Computed values

At the r²SCAN on r²SCAN+rVV10 geometries level, a surface Mo atom (bonded to 10 Mo, and to C of the adsorbate; level with the adsorbate-free surface's top heavy atom; one of 2 alike) beside the adsorbed product of the step OMe* → O* + CH3* (earlier: OMe is adsorbed alone) on clean Mo(110) (θ = 0.89 nm⁻²) (remark: the product may have lower forms) shows a Bader effective charge of molybdenum in the ground state of 0.11 e and a Bader charge on core-ionised Mo, counting the hole's positive charge of -0.32 e. According to r²SCAN on r²SCAN+rVV10 geometries, a Mo atom (bonded to 6 F, and to Ru of the surface) of intact adsorbed MoF6 on clean Ru(0001) (θ = 0.99 nm⁻²) (remark: at best metastable, as a reacted form is lower) has a Bader effective charge of molybdenum in the ground state of 2.28 e, a Bader charge on core-ionised Mo, counting the hole's positive charge of 1.88 e and a core-hole-induced increase in the adsorbate's Bader electron count (overestimates CT) of 1.20. According to r²SCAN on r²SCAN+rVV10 geometries, a Mo atom (bonded to 2 O and 2 Cl, and to As of the surface) of intact adsorbed MoO2Cl2 on clean GaAs(110) slab (θ = 0.74 nm⁻²) (remark: less sure, as electrons probably drifted into a level that the hole pulls down) has a Bader charge on core-ionised Mo, counting the hole's positive charge of 1.88 e and a core-hole-induced increase in the adsorbate's Bader electron count (overestimates CT) of 0.88. At the r2SCAN level, substitutional molybdenum on an tantalum site in a-TaB2 (site-averaged) (remark: a learned potential made the glass) shows a Mo Bader charge of 0.84 e, a Bader atomic volume of Mo of 13.1 Å^3, a magnetic moment of Mo of 0.0 μ_B and a distance between Mo and the closest atom of 2.19 Å. According to r²SCAN on r²SCAN+rVV10 geometries, a Mo atom (bonded to 2 O and 2 Cl, and to 2 N of the surface) of intact adsorbed MoO2Cl2 on Si(100)(2×1) with 0.5 ML NH2 and 0.5 ML H paired on each dimer, with NH2 confined to one side of the row (θ = 0.85 nm⁻²) (remark: at best metastable, as a reacted form is lower) has a Bader effective charge of molybdenum in the ground state of 2.49 e. At the r2SCAN level, Mo on Ta's site in amorphous Ta75Si25 (mean over sites) (remark: a learned potential made the glass) shows a Mo Bader charge of -0.33 e, a Bader atomic volume of Mo of 17.2 Å^3, a magnetic moment of Mo of 0.0 μ_B and a distance between Mo and the closest atom of 2.45 Å. According to r²SCAN on r²SCAN+rVV10 geometries, a Mo atom (bonded to 5 Cl, and to Al of the surface) of intact adsorbed MoCl5 on clean RuAl(110) slab (θ = 1.00 nm⁻²) (remark: at best metastable, as a reacted form is lower) has a Bader effective charge of molybdenum in the ground state of 1.32 e and a ground-state local spin moment of Mo of -1.48 μ_B. According to r²SCAN on r²SCAN+rVV10 geometries, a Mo atom (bonded to 6 F) of intact adsorbed MoF6 on clean W(110) (θ = 0.88 nm⁻²) (remark: partly dissociated, with a bond stretched by over 18%; at best metastable, as a reacted form is lower) has a Bader effective charge of molybdenum in the ground state of 2.20 e, a Bader charge on core-ionised Mo, counting the hole's positive charge of 1.89 e, a ground-state local spin moment of Mo of 1.02 μ_B, a m_spin at the Mo site (core hole present) of 1.64 μ_B and a core-hole-induced increase in the adsorbate's Bader electron count (overestimates CT) of 1.12. According to r²SCAN+rVV10, Mo single atom + 21.8° 5/7 tilt GB (N-N bonds) in free-standing h-BN monolayer (in its adsorbed configuration, reached from the upper face) has a Mo Bader charge of 0.07 e, a Hirshfeld magnetic moment of Mo of 5.70 μ_B, a total magnetic moment of 6 μ_B, a minimum Mo–N distance of 3.17 Å and a minimum Mo–B distance of 3.28 Å. At the r²SCAN+rVV10 level, one molybdenum atom on free-standing monolayer 1H-MoS2 with oxygen in place of one sulfur of the upper face (in its adsorbed configuration, reached from the upper face) shows a Mo Bader charge of 1.04 e, a Hirshfeld magnetic moment of Mo of 2.74 μ_B, a total magnetic moment of 4 μ_B, a minimum Mo–O distance of 2.10 Å, a minimum Mo–S distance of 2.25 Å and a smallest Mo···Mo distance of 2.65 Å. According to r2SCAN, one excess Mo atom in organosilicate low-k dielectric (SiCOH) with 1/4 of bridges as CH2 (charge state 0, averaged over cells) (remark: the glass is a bond-switching model) has a Bader charge on the molybdenum (Mo) atom before migration of 1.05 e, a total magnetic moment in the initial state of migration of 2.7 μ_B, a nearest-neighbor distance of Mo in the initial state of migration of 1.73 Å and a network deformation energy of the glass in the initial configuration of the diffusion hop of 7.05 eV. According to r2SCAN, an extra Mo atom in amorphous Ta50C25N25 (relaxed from the largest voids, mean over sites) (remark: a learned potential made the glass) has an electrons lost by Mo at the lowest-barrier hop's transition state (Bader analysis) of 0.61 e, a Bader volume of Mo at the saddle point of the lowest-barrier hop of 15.0 Å^3, a magnetic moment of Mo at the saddle point of the lowest-barrier hop of 0.0 μ_B and a nearest-neighbor distance of Mo at the saddle point of the lowest-barrier hop of 2.06 Å. According to r²SCAN on r²SCAN+rVV10 geometries, a Mo atom (in Cl2HMoO; bonded to O, H and 2 Cl, and to Ge of the surface) of reacted MoO2Cl2 (split into Cl2HMoO (with H from the slab, on Ge) and O (on Si)) on dimerized (100) surface of Si0.5Ge0.5 with (2×1) periodicity and one hydrogen atom adsorbed on each dimer atom (θ = 0.82 nm⁻²) (remark: one random arrangement of the alloy; other products may be lower; less sure, as electrons probably drifted into a level that the hole pulls down) has a Bader charge on core-ionised Mo, counting the hole's positive charge of 1.46 e and a core-hole-induced increase in the adsorbate's Bader electron count (overestimates CT) of 0.72. According to r²SCAN on r²SCAN+rVV10 geometries, a Mo atom (in C10H24MoN3; bonded to 3 N, and to N of the surface) of the adsorbed product of the step N-H* + Mo(NtBu)2(NMe2)2 → N-Mo(NtBu)2(NMe2)* + HNMe2 on β-Si3N4(0001) surface with 6.0 NH2 and 6.0 NH groups per nm² (θ = 0.67 nm⁻²) (remark: the product may have lower forms) has a Bader effective charge of molybdenum in the ground state of 2.24 e, a Bader charge on core-ionised Mo, counting the hole's positive charge of 1.88 e and a core-hole-induced increase in the adsorbate's Bader electron count (overestimates CT) of 0.33. At the r2SCAN level, a Mo atom (bonded to 10 Mo at 2.59 to 3.26 Å and 2 Hf at 2.96 to 3.55 Å; in the electrode's outer plane) in a stack of monoclinic HfO2(010) between Mo(110) electrodes (remark: one small model of the interface) shows a Bader atomic charge QB(Mo) in the electronic ground state of -0.34 e. According to r2SCAN, substitutional molybdenum on an zirconium site in a-Cu50Zr50 (site-averaged) (remark: a learned potential made the glass) has a Mo Bader charge of -0.57 e, a Bader atomic volume of Mo of 21.4 Å^3, a magnetic moment of Mo of 0.0 μ_B and a distance between Mo and the closest atom of 2.75 Å. At the r²SCAN on r²SCAN+rVV10 geometries level, a Mo atom (in Cl4Mo; bonded to 4 Cl, and to N of the surface) of the adsorbed product of the step MoCl5 → MoCl4* + Cl* on bare TiN(100) (coverage 0.86 per nm²) (remark: the product may have lower forms) shows a Bader effective charge of molybdenum in the ground state of 1.36 e, a Bader charge on core-ionised Mo, counting the hole's positive charge of 0.96 e, a ground-state local spin moment of Mo of 1.12 μ_B, a m_spin at the Mo site (core hole present) of 0.02 μ_B and a core-hole-induced increase in the adsorbate's Bader electron count (overestimates CT) of 1.26. At the r2SCAN level, an Mo atom dissolved interstitially in amorphous Zn2SiO4 (charge state 0, averaged over the lowest-energy site in each cell) (remark: a learned potential made the glass; charge or spin leaves the guest in some cells; an electronic state is unsure) shows a Mo Bader charge of 1.84 e and a total magnetic moment of 3 μ_B. At the r²SCAN on r²SCAN+rVV10 geometries level, a Mo atom (in F5Mo; bonded to 5 F, and to 2 O of the surface) of the adsorbed product of the step O-H* + MoF6 → O-MoF5* + HF on hydroxylated monoclinic HfO2(-111) surface (2.3 terminal OH/nm², 2.3 bridging OH/nm²) (θ = 0.76 nm⁻²) (remark: the product may have lower forms; less sure, as electrons probably drifted into a level that the hole pulls down) shows a Bader charge on core-ionised Mo, counting the hole's positive charge of 2.66 e and a core-hole-induced increase in the adsorbate's Bader electron count (overestimates CT) of 0.82. According to r2SCAN, an extra Mo atom in amorphous SiO2 with one OH group per six Si (charge state +3, averaged over the lowest-energy site in each cell) (remark: the glass is a bond-switching model) has a Mo Bader charge of 2.01 e and a total magnetic moment of 3 μ_B. At the r2SCAN level, amorphous SiOCN with 11% H and one added Mo atom (charge state 0, averaged over cells) (remark: the glass is a bond-switching model) shows a Bader charge on the molybdenum (Mo) atom before migration of 1.01 e, a total magnetic moment in the initial state of migration of 4 μ_B, a nearest-neighbor distance of Mo in the initial state of migration of 1.87 Å and a network deformation energy of the glass in the initial configuration of the diffusion hop of 4.50 eV. At the r2SCAN level, an Mo atom dissolved interstitially in amorphous Ru50Ti50 (starting positions at the largest voids, after relaxation, mean over sites) (remark: a learned potential made the glass) shows an electrons lost by Mo at the lowest-barrier hop's transition state (Bader analysis) of -0.14 e, a Bader volume of Mo at the saddle point of the lowest-barrier hop of 18.0 Å^3, a magnetic moment of Mo at the saddle point of the lowest-barrier hop of 0.0 μ_B and a nearest-neighbor distance of Mo at the saddle point of the lowest-barrier hop of 2.42 Å. According to r2SCAN, an Mo atom dissolved interstitially in amorphous Ga2O3 (charge state +4, averaged over cells) (remark: a learned potential made the glass) has a Bader charge on the molybdenum (Mo) atom before migration of 2.31 e, a total magnetic moment in the initial state of migration of 2 μ_B, a nearest-neighbor distance of Mo in the initial state of migration of 1.93 Å and a network deformation energy of the glass in the initial configuration of the diffusion hop of 7.43 eV. According to r2SCAN, substitutional molybdenum on an zirconium site in a-Ru50Zr50 (site-averaged) (remark: a learned potential made the glass) has a Mo Bader charge of 0.40 e, a Bader atomic volume of Mo of 16.9 Å^3, a magnetic moment of Mo of 0.0 μ_B and a distance between Mo and the closest atom of 2.37 Å. According to r2SCAN, a Mo atom (bonded to 9 Mo at 2.59 to 3.14 Å; in the electrode's outer plane) in a stack of Mo(110)/a-Al2O3/Mo(110) MIM structure with 6.2 added oxygen atoms per nm² (remark: one small model of the interface; the stack has a lower, rebuilt form) has a Bader atomic charge QB(Mo) in the electronic ground state of 0.02 e. At the r²SCAN on r²SCAN+rVV10 geometries level, a Mo atom (bonded to 2 O and 2 Cl, and to Rh of the surface) of intact adsorbed MoO2Cl2 on clean Rh(111) (θ = 1.01 nm⁻²) (remark: at best metastable, as a reacted form is lower) shows a Bader effective charge of molybdenum in the ground state of 2.08 e, a Bader charge on core-ionised Mo, counting the hole's positive charge of 1.63 e and a core-hole-induced increase in the adsorbate's Bader electron count (overestimates CT) of 1.14. At the r2SCAN level, Mo_i migration in cobalt disilicide in Fm-3m, No. 225 shows a Bader charge of Mo in the lowest-energy configuration of 0.30 e, a μ(Mo) in the lowest-energy state of 0.0 μ_B, a ΔV_rel (ground state) of 13.4 Å^3, a nearest molybdenum-silicon separation in the lowest-energy state of 2.47 Å and a nearest molybdenum-cobalt separation in the lowest-energy state of 2.65 Å. According to r2SCAN, Mo diffusion by exchange with a vacancy in tungsten carbide in P-6m2, No. 187 (substituting for W, as a complex with a vacant W site) has a Bader charge of Mo in the lowest-energy configuration of 1.34 e, a μ(Mo) in the lowest-energy state of 0.0 μ_B, a ΔV_rel (ground state) of -2.3 Å^3 and a nearest molybdenum-carbon separation in the lowest-energy state of 2.20 Å. At the r2SCAN level, an interstitial Mo solute atom in organically modified silicate glass (SiCOH) with two methyl groups to every three Si (charge state +2, averaged over the lowest-energy site in each cell) (remark: the glass is a bond-switching model) shows a Mo Bader charge of 1.48 e and a total magnetic moment of 4 μ_B. At the r²SCAN (VASP) level, molybdenum on an aluminum site at a coherent twin boundary (CTB) on (111) in scandium trialuminide in Pm-3m, No. 221 (mirror-type twin boundary) shows a Q_Bader(Mo), site nearest the fault plane of -1.4 e, a minimum Mo–Al separation for the site nearest the fault plane of 2.755 Å, a distance of the Mo atom from its nominal position when occupying the site nearest the fault plane of 0.18 Å, a Bader charge of Mo far from the fault of -1.3 e, a shortest Mo–Al bond length far from the fault of 2.794 Å and a Mo off-site displacement (far from the fault plane) of 0.00 Å. According to r²SCAN+rVV10, single Mo atom on free-standing ML 1T-PtS2 with a top-bottom S vacancy pair at the shortest possible separation (at the site where it adsorbs) has a Mo Bader charge of 1.24 e, a Hirshfeld magnetic moment of Mo of 2.31 μ_B, a total magnetic moment of 2 μ_B, a minimum Mo–S distance of 2.36 Å and a minimum Mo–Pt distance of 2.39 Å.